crystal	symmetry	theory	ΔE$_{f}$ [eV per atom]	measured
TiW$_{3}$	Immm, orthorhombic	r2SCAN meta-GGA	-0.06	-
ordered TiNI$_{0.25}$Br$_{0.75}$	P4mm, tetragonal	r2SCAN meta-GGA	-1.51	-
BaCr2O4	Pmmn	r2SCAN+U	-2.61	-
Nd2TiO5	P21/c	GGA-PBEsol	-3.35	-
Zr$_{6}$Pt$_{2}$Pb	I4/mcm, tetragonal	GGA-PBEsol	-0.53	-
Cu$_{2}$HgSiTeS$_{3}$	Cm, monoclinic	r2SCAN meta-GGA	-0.38	-
β-NbON	-	r2SCAN+rVV10	-2.05	-
Pt$_{2}$VO$_{6}$	C2/m, monoclinic	r2SCAN+U	-1.29	-
BeGa2O4	R-3	r2SCAN meta-GGA	-2.31	-
Sr$_{3}$In$_{4}$Ga$_{2}$As$_{6}$	P2/m, monoclinic	r2SCAN meta-GGA	-0.77	-
SrZn(CN$_{2}$)$_{2}$	Ccce, orthorhombic	HSEsol	-0.47	-
Bi$_{2}$MgTiO$_{6}$	R3, rhombohedral	HSE06 hybrid DFT	-2.08	-
Ga$_{2}$Te$_{5}$	P2$_{1}$/c, monoclinic	r2SCAN+rVV10	-0.24	-
AlBO3	C2/c	r2SCAN meta-GGA	-2.87	-
SiC	P$\bar{3}$m1, trigonal	r2SCAN meta-GGA	-0.17	SiC (3C, F-43m): formation enthalpy -62.7 kJ/mol (298 K)
PtAuTe4	P2/m	r2SCAN+rVV10	-0.24	-
Sr$_{2}$La$_{2}$PtZnPb$_{2}$	P$\bar{4}$m2, tetragonal	r2SCAN meta-GGA	-0.64	-
BaMgPt$_{2}$O$_{6}$	Pnma, orthorhombic	r2SCAN meta-GGA	-1.59	-
MgCu$_{3}$H	Pm$\bar{3}$m, cubic	r2SCAN meta-GGA	0.08	-
La9Al5S21	R3	r2SCAN meta-GGA	-2.11	-
CoB	Cmcm	r2SCAN meta-GGA	-0.27	-
half-Heusler TaCoSn	F$\bar{4}$3m, cubic	r2SCAN meta-GGA	-0.25	-
Hf2TiO6	I41/a	r2SCAN meta-GGA	-3.61	-
ZnCoSe$_{2}$	P$\bar{4}$m2, tetragonal	r2SCAN meta-GGA	-0.57	-